DFT results

optB88-vdW predicts that TaMoS4 (space group No. 6) has a calculated band gap of 0.0 eV.
rev-vdW-DF2 predicts that Sr2GaTaO6 (space group No. 87) has a calculated band gap of 4.2 eV.